orthorhombic In3GaSb2P2 [No. 38]
functional: WC
remark: doubtful: it includes the strain energy of another functional's geometry
enthalpy of mixing ΔH_mix from the Amm2 end members In3GaSb4 and In3GaP4: 53.21 meV atom⁻¹